Computed values

According to optB88-vdW, Ba3Ti2S7 (space group I4/mmm) (constrained to the Ba3Hf2S7 lattice) has a theoretical bandgap energy of 0.00 eV. At the LMBJ level, In3GaP2Sb2 (space group C2) (+3% (100) biaxial strain, out-of-plane dimension fixed) shows a theoretical bandgap energy of 0.43 eV. According to r²SCAN, V2NiCu (space group P4/mmm) has a theoretical bandgap energy of 0.00 eV. According to HSE06, Zn5S4Te (space group P3m1) (under uniaxial strain of -2% in the [1-100] direction) has a theoretical bandgap energy of 0.95 eV. At the HSE06 level, silica (space group C2221) (under uniaxial strain of +3% in the [001] direction) shows a theoretical bandgap energy of 7.38 eV. In the lab, unstrained SiO2 (amorphous, fused silica) shows a band gap of 9.0 eV (298 K). According to HISS, Rb2HfBr4I2 (space group C2/m) (under uniaxial strain of -1.2% in the [010] direction) has a theoretical bandgap energy of 4.34 eV. At the r²SCAN+D3(BJ) level, epsilon-bismuth oxide (space group Pccn) shows a theoretical bandgap energy of 2.70 eV. Experimentally, Bi2O3 (α, monoclinic, P21/c) has a band gap of 2.8 eV. According to optB88-vdW, PNO2Br6 (space group C2/m) has a theoretical bandgap energy of 0.17 eV.